Q: What does LDA (VWN) give for the Ni-Rh-Al compound NiRhAl2 [P4/mmm, No. 123] (remark: doubtful: it includes the strain energy of another functional's geometry)?
A: The E_mix (ref. NiAl and RhAl, both Pm-3m) is 49.80 meV per atom.